First-principles data

1. Au4Ti(101) slab (space group I4/m), film thickness 6.7 Å: EAM (force field) E_surf 1.17 J/m2
2. InPd2Pt (space group P4/mmm): rSCAN (remark: doubtful: it includes the strain energy of another functional's geometry) ΔH_f -0.47 eV per atom
3. Y2AgSn (space group P4/mmm), neutral Y vacancy, 32-atom cell, from the pure elements: MACE-MPA-0 (machine-learned potential) formation enthalpy 1.66 eV
4. Hf2IrAl3 (space group P63/mmc), Pt substituting for Ir, 1 in 6: vdW-DF N(E) within ~0.4 eV of E_F 0.811 states/eV per atom
5. Ba3Pd3Ga2SiGe6 (space group Fmm2): DFT-r2SCAN ρ_calc 6.834 g cm⁻³, mean nearest-neighbor separation 2.714 angstrom, lattice parameter a 6.431 angstrom, lattice parameter b 19.38 angstrom, c 10.41 angstrom, average distance from Si to its 5 nearest neighbors 2.608 angstrom
6. L12 TaCo3 (space group Pm-3m), Hf substituting for Ta, 1 in 8: DFT-r2SCAN N(E) within ~0.4 eV of E_F 0.835 states/eV per atom
7. Cr2Mn3Al (space group P4/mmm), (110) surface, 5.9 Å film: PBEsol+DMFT largest paramagnetic-state d-shell local moment at long times 2.438 Bohr magnetons, maximum equal-time d-shell moment 2.982 Bohr magnetons
8. Hf2Ag5Au3 (space group Amm2): SOGGA ΔH_f -0.13 eV per atom
9. Ga6InSb7 (space group P1), point defect B(Ga) (site 1 of 3), substituted fraction x = 1/12: DFT-PBEsol lattice parameter a 6.107 angstrom, lattice parameter b 7.479 angstrom, c 9.624 angstrom, mean dopant-site bond length (CN = 4) 2.327 angstrom, ΔV/V (per-atom volumes) -3.469 %
10. YTeBr (space group Pmmn): DFT (LDA) (remark: doubtful) CBM effective mass 1.32 mₑ
11. manganese ditelluride (space group P-3m1), vanadium at the Mn position, substituted fraction x = 1/9: rVV10 substitution energy -0.20 eV
12. TbTl3 (space group Pm-3m): DFT-PBEsol (remark: not the ground state) calculated energy band gap 0.00 eV